Sc4P3S [Cmmm] / r2SCAN meta-GGA / resistivity at 300 K of a square wire 8 nm wide in r2SCAN, with any correction for spin-orbit coupling: 29.0 μΩ cm / Drude lifetime of the electrons at 300 K in r2SCAN, with any correction for spin-orbit coupling: 21.3 fs / phonon-limited resistivity at 77 K by Ziman's formula in r2SCAN, with any correction for spin-orbit coupling: 1.04 μΩ cm / plasma energy in r2SCAN, with any correction for spin-orbit coupling: 4.10 eV / rise of the phonon-limited resistivity with temperature at 300 K in r2SCAN, with any correction for spin-orbit coupling: 0.413 % per K / ratio of the highest to the lowest resistivity by direction in r2SCAN, with any correction for spin-orbit coupling: 1.02
Pd5ZnSe (palladium zinc selenide) [P4/mmm] / r2SCAN, from the Fermi surface / mean plasma frequency: 2.97 eV
AuBe2 intermetallic [Fd-3m] / G0W0 from r2SCAN / lifetime of electrons at 2 eV by G0W0: 21.3 fs / inelastic mean free path of electrons at 2 eV by G0W0: 20.6 nm / inelastic mean free path of electrons at 5 eV by G0W0: 4.9 nm / lifetime of holes at 2 eV by G0W0: 15.4 fs / inelastic mean free path of holes at 2 eV by G0W0: 11.8 nm
MoTe2 (molybdenum telluride) [R3m] / perturbation theory (r2SCAN) / electronic permittivity, as AMSET was given it: 15.5
Cd2ZnTe3 (cadmium zinc telluride) [Cc] / r2SCAN+rVV10 / lattice thermal conductivity along a at 300 K by the Boltzmann equation in r2SCAN: 4.12 W/(m K) / lattice thermal conductivity along b at 300 K by the Boltzmann equation in r2SCAN: 3.81 W/(m K) / lattice thermal conductivity along c at 300 K by the Boltzmann equation in r2SCAN: 4.23 W/(m K) / free path beyond which half of the heat is carried at 300 K by the Boltzmann equation in r2SCAN: 150.9 nm / mean lattice thermal conductivity with one isotope of each element at 300 K by the Boltzmann equation in r2SCAN: 4.08 W/(m K) / share of the heat-carrying phonons' scattering that is by four-phonon collisions at 300 K by the Boltzmann equation in r2SCAN: 22.1 %
NaHgF3 (sodium mercury fluoride) [R3c], (10-14) face / r2SCAN+rVV10 / surface energy: 0.52 J/m²
CrScOS2 [Pnma] / HSE06 hybrid DFT / computed least direct gap: 2.60 eV
Ca2MnIr3 intermetallic [R-3m] / r2SCAN meta-GGA / lead of the lowest order, collinear or not, over parallel spins: 38 meV per magnetic atom